Simulation summary

Li2CoSi3 (space group P6_3/mmc), (21-30) surface, NSP calculation by r²SCAN -> vacuum work function 4.2 eV
Y3SbTe2 (space group Immm), (105) surface by r²SCAN+rVV10 -> vacuum work function 3.0 eV
HoScGa (space group Pnma), (101) surface by r²SCAN -> vacuum work function 3.3 eV
Zr5Ge3 (space group P63/mcm), (0001) surface by r²SCAN -> vacuum work function 3.3 eV
CaCu4Si3 (space group P4/mmm), (101) surface by r²SCAN -> vacuum work function 3.3 eV
RuBe3 (space group I4/mmm), (001) surface by r²SCAN -> vacuum work function 4.0 eV
CaFeO3 (space group Pnma), (100) surface by r²SCAN -> vacuum work function 5.8 eV
In8AsO8 (space group Fm-3m), (110) surface by GGA-PBEsol -> vacuum work function 4.4 eV
Mn2NiBe (space group P4/nmm), (211) surface by r²SCAN -> vacuum work function 4.0 eV
LaRu2Sn2 (space group P4/nmm), (100) surface by r²SCAN -> vacuum work function 4.0 eV
SbBr4 (space group Fd-3m), (211) surface by r²SCAN+rVV10 -> vacuum work function 6.2 eV
RuTa2O6 (space group P42/mnm), (110) surface by r²SCAN -> vacuum work function 5.5 eV
TaW2B (space group Cmcm), (130) surface by r²SCAN -> vacuum work function 4.7 eV
Cu7Be6 (space group R-3m), (01-12) surface by r²SCAN -> vacuum work function 4.8 eV
V4CAs3 (space group P6_3/mmc), (10-12) surface by r²SCAN -> vacuum work function 4.6 eV
Pa3C (space group Immm), (001) surface by r²SCAN+rVV10 -> vacuum work function 2.8 eV
cubic SrMoO3 (space group Pm-3m), (211) surface by r²SCAN -> vacuum work function 3.7 eV
OsBeGe (space group I4mm), (110) surface by r²SCAN -> vacuum work function 4.5 eV
TiBi4 (space group P4/mcc), (100) surface by r²SCAN+rVV10 -> vacuum work function 4.5 eV
Zr8Tc (space group R-3), (10-11) surface by r²SCAN -> vacuum work function 3.4 eV
Ta7Re4B4 (space group Immm), (010) surface by r²SCAN -> vacuum work function 4.3 eV
Cs2Ba3O (space group Pmmn), (031) surface by r²SCAN -> vacuum work function 2.2 eV
Fe3Pt (space group Pm-3n), (211) surface by r²SCAN -> vacuum work function 4.3 eV
NaCu2Ga8 (space group I4/mmm), (100) surface by r²SCAN -> vacuum work function 4.2 eV
Ta2Nb6B (space group Cmcm), (061) surface by r²SCAN -> vacuum work function 3.8 eV
CuPS (space group Pnma), (011) surface by r²SCAN -> vacuum work function 5.3 eV
Ti3Sn (space group Cmcm), (001) surface by r²SCAN -> vacuum work function 4.2 eV
WOs (space group Pmma), (111) surface by r²SCAN -> vacuum work function 4.9 eV
CdTe3 (space group Im-3m), (100) surface by r²SCAN+rVV10 -> vacuum work function 5.2 eV
CaZr2NbIn2 (space group P4/mmm), (001) surface by GGA-PBEsol -> vacuum work function 2.7 eV
Zr6ON2 (space group Pnnm), (013) surface by r²SCAN -> vacuum work function 3.4 eV
AuGa (space group Pnma), (011) surface by GGA-PBEsol -> vacuum work function 4.4 eV